DFT results

1. H/Si(001)-(2×1) with unrebonded SB-type steps, reaction AsH3(g) + H* → AsH2* + H2(g) (exchange with a surface group; the two bonds swap partners) at a surface Si atom at a step's edge, 4.73 nm² supercell: r2SCAN+rVV10 zero-point energy correction to the activation energy from the adsorbed state -0.07 eV, ZPE correction to the apparent activation barrier, measured from the separated reactants -0.04 eV, zero-point energy correction to the adsorption energy before reaction 0.03 eV, change in the reaction energy on including ZPE, for separated reactants going to separated products -0.08 eV
2. m-HfO2(-111), clean surface, etch step *HfBr + HBr(g) → *HfBr-Br + H (on 1 O) (HBr splitting its H-Br bond; once the site has reacted with 1 HBr), 1.31 nm² supercell: r2SCAN+rVV10 (remark: the saddle may be that of another motion) zero-point correction to the activation barrier (from an intermediate) 0.00 eV, zero-point vibrational energy correction to the TS energy, with separated reactants as the zero of energy 0.02 eV
3. bare Mo(110), reaction OMe* → O* + CH3* (ligand's decomposition on a metal; following MeOH → OMe* + H), 1.12 nm² cell: r2SCAN+rVV10 (remark: a structure isn't fully relaxed) change in activation barrier due to zero-point energy -0.13 eV
4. OH-terminated amorphous SiO2 (4.1 OH/nm²), reaction O-H* + (O)2WF4* → (O)3WF3* + HF (later ligand exchange; following O-H* + WF6 → O-WF5* + HF and then O-H* + O-WF5* → (O)2WF4* + HF; the grafted W is bonded to two O of the surface), 1.45 nm² supercell: r2SCAN+rVV10 (remark: one patch of a glass that a learned potential made) change in activation barrier due to zero-point energy -0.03 eV